Calculated properties

Formula & Symmetry & System & Theory & Remark & Result \\
\hline
FrBiF6 & R-3 & - & r2SCAN+SOC & - & effective mass of electrons 1.07 m₀ \\
InAg2Ta & P2/m, monoclinic & - & PET-OMat-S (machine-learned potential) & - & volume per atom 19 Å³/atom \\
Au2BrI & P-421m & +0.5% uniaxial strain along [110] & r2SCAN+D3(BJ) & - & volume per atom 30 Å³/atom \\
CaCuAl & P-6m2 & - & PET-OMat-S (machine-learned potential) & doubtful: it relaxed to a cell whose proportions differ from the given one's by over 8% & Debye temperature Θ_D from the average sound velocity 313.8 K \\
Ag2YBa & P4/mmm, tetragonal & - & HSE06 & - & theoretical band gap 0.0 eV \\
HfIr2In & I4/mmm & - & r²SCAN & - & volume per atom 17 Å³/atom \\
PdFe2Nb3 & P4/mmm, tetragonal & - & GAM & doubtful & volume per atom 16 Å³/atom \\
ZnCs2F4 & I4/mmm, tetragonal & - & PBEsol & - & minimum optical phonon frequency ω_min at the Γ point (imaginary modes negative) 60.68 1/cm; ε_∞ (isotropic average) 2.590; isotropically averaged refractive index n(λ → ∞) 1.609; birefringence (n_e − n_o) -0.012 \\
AlInSc2N4 & R-3m, rhombohedral & +0.75% (0001) biaxial strain & rMS-RPBEl & - & volume per atom 11 Å³/atom \\
TaLaBa2O6 & R-3, rhombohedral & - & vdW-DF2 & without LO-TO splitting & highest phonon wavenumber at q = 0 (without LO–TO splitting) 728 1/cm \\
WNb6 & C2/m, monoclinic & - & r²SCAN & - & calculated density 9.960 g/cm^3; mean distance to the closest neighbouring atom 2.807 Å; cell length a 10.40 Å; b-axis length 3.269 Å; c-axis length 7.348 Å; conventional unit-cell parameter β 98.18 deg \\
MnNiP4 & P2/m & - & r²SCAN & - & average distance from the Ni site to its 6 nearest neighbors 2.291 Å \\